First-principles data

* intermetallic Ti3Pt4 in I4/mmm, No. 139, on the lattice of Ti3Cu4: PET-OMat-S (machine-learned potential) lowest optical phonon frequency at Γ (imaginary shown as negative) 77.99 cm-1
* LiScAlBiO6 in R3, No. 146, +3% uniaxial strain along [1-100]: PBEsol lowest optical phonon frequency at Γ (imaginary shown as negative) 164.8 cm-1
* L12 Pt3Sn in Pm-3m, No. 221, +1% biaxial strain in the (111) plane: HISS+SOC lowest optical phonon frequency at Γ (imaginary shown as negative) 92.95 cm-1
* BClBrI in P21/m, at 3 GPa: LDA lowest optical phonon frequency at Γ (imaginary shown as negative) 42.14 cm-1
* RbMg4Sb3 in P4/mmm: vdW-DF2 lowest optical phonon frequency at Γ (imaginary shown as negative) 37.22 cm-1
* intermetallic HfAg2 in P4/nmm, No. 129, at 5 GPa: r2SCAN lowest optical phonon frequency at Γ (imaginary shown as negative) 69.33 cm-1
* Cu3AlS4 in I-42m, +2.25% uniaxial strain along [001], other dimensions held: PET-MAD-S 1.6 (machine-learned potential) lowest optical phonon frequency at Γ (imaginary shown as negative) 95.44 cm-1
* BAl2N3 in Cmc2_1, No. 36: PBEsol lowest optical phonon frequency at Γ (imaginary shown as negative) 267.1 cm-1, average lattice thermal conductivity at 300 K 102.5 W/(m K), isotropic average of the lattice thermal conductivity tensor at 300 K in the absence of isotopic disorder 103.7 W/(m K)
* HfSe2 in Pbca: r2SCAN lowest optical phonon frequency at Γ (imaginary shown as negative) 46.34 cm-1
* Mg2Hg3SeTe4 in R3m, No. 160: MACE-MPA-0 (machine-learned potential) lowest optical phonon frequency at Γ (imaginary shown as negative) 16.90 cm-1
* SrBiAsO6 in P312, No. 149: r²SCAN+D3(BJ) lowest optical phonon frequency at Γ (imaginary shown as negative) 108.4 cm-1, mean clamped-ion dielectric constant 3.820, long-wavelength refractive index n_∞ averaged over polarisation directions 1.954, optical anisotropy Δn (n_e − n_o) -0.315
* Y4AsP2Se in P2/m, No. 10, -0.75% biaxial strain in the (001) plane: PBEsol lowest optical phonon frequency at Γ (imaginary shown as negative) 102.3 cm-1
* CaLaNi2Si4 (calcium lanthanum nickel silicide) in Amm2, No. 38, +1% biaxial strain in the (100) plane: r2SCAN lowest optical phonon frequency at Γ (imaginary shown as negative) 107.8 cm-1
* Cu4SSeTe2 in P3m1, No. 156: r2SCAN lowest optical phonon frequency at Γ (imaginary shown as negative) 34.22 cm-1
* AgGaSeTe in Cc, No. 9, at 3 GPa: HSE06 lowest optical phonon frequency at Γ (imaginary shown as negative) 24.10 cm-1
* MnP-type NiGe, -1% uniaxial strain along [001]: r2SCAN lowest optical phonon frequency at Γ (imaginary shown as negative) 105.5 cm-1